DFT results

spin-polarised G0W0@r2SCAN (with PBEsol+U's spin-orbit coupling added) run on Ni9V2O12 (C2/m), start: r²SCAN finished: band gap by G0W0 from r2SCAN with spin-orbit coupling = 1.70 eV, splitting of the conduction edge between the spins by G0W0 from r2SCAN with spin-orbit coupling = 0.10 eV, margin from the conduction edge up to the lowest empty d level by G0W0 from r2SCAN with spin-orbit coupling = 0.00 eV
spin-polarised G0W0@r2SCAN (with r2SCAN+U's spin-orbit coupling added) run on spinel manganous ferrite (Fd-3m), start: r²SCAN finished: band gap by G0W0 from r2SCAN with spin-orbit coupling = 1.30 eV, splitting of the conduction edge between the spins by G0W0 from r2SCAN with spin-orbit coupling = 2.08 eV, margin from the conduction edge up to the lowest empty d level by G0W0 from r2SCAN with spin-orbit coupling = 0.00 eV
spin-polarised G0W0@r2SCAN (with r2SCAN+U's spin-orbit coupling added) run on copper(II) titanate (P-1), start: r²SCAN finished: band gap by G0W0 from r2SCAN with spin-orbit coupling = 2.50 eV, splitting of the conduction edge between the spins by G0W0 from r2SCAN with spin-orbit coupling = 0.00 eV, margin from the conduction edge up to the lowest empty d level by G0W0 from r2SCAN with spin-orbit coupling = 0.00 eV
spin-polarised G0W0@r2SCAN (with r2SCAN+U's spin-orbit coupling added) run on nickel(II) aluminate (Imma), start: r²SCAN finished: band gap by G0W0 from r2SCAN with spin-orbit coupling = 4.10 eV, splitting of the conduction edge between the spins by G0W0 from r2SCAN with spin-orbit coupling = 0.00 eV, margin from the conduction edge up to the lowest empty d level by G0W0 from r2SCAN with spin-orbit coupling = 0.00 eV